Formula & Space group & Case & Theory & WF [eV] \\
\hline
orthorhombic DyPtSi & Pnma & (101)-oriented surface & r²SCAN & 3.03 \\
Sc2Pt & Pnma & (101) surface & r²SCAN & 3.50 \\